First-principles data

| Compound | Space group | Case | Theory | Remark | Result |
|---|---|---|---|---|---|
| organosilicate glass (SiCOH) with CH3/Si = 1 (Si₂₂C₂₂O₃₃H₆₆ model) | - | reaction Si-O + NH3 → Si-NH2 + H-O of one molecule with one Si-O bond, site selected for a low-energy activated complex, Si–O distance 1.63 Å, first shell of 3 O and 1 C for the attacked Si and 2 Si for the leaving O, Si–O–Si = 140° | rev-vdW-DF2 on r2SCAN+rVV10 geometries | barely checked against measurements; the glass is a bond-switching model; other bonds change too; probably about 0.2 eV too low, to judge by coupled cluster on molecules | activation energy relative to the molecule's lowest-energy state next to the bond 0.81 eV |
| P–Ge pair (neutral atoms, isolated) | - | minimum-energy electronic state among those found | scalar-relativistic r2SCAN | - | energy of the next electron configuration found above the lowest at 2 Å separation 0.08 eV |
| Mo | No. 229 | unsupported nanowire of diameter 2.11 nm with its axis along [111], made, 61-atom repeat unit | r2SCAN meta-GGA | this method missed its lab check on elements' work functions | work function Φ 4.43 eV |
| aqueous ligand substitution [ZrF(OH)₃(H₂O)₂] + HF → [ZrF₂(OH)₂(H₂O)₂] + H₂O | - | - | ωB97M-V/SMD//B3LYP-D4 with 12 explicit outer waters plus a DLPNO-CCSD(T) correction found without them | not checked against measurements, and ωB97M-V/SMD's mean absolute error on binding constants is 1.8 log units | log_10 K (25 °C) 8.9 |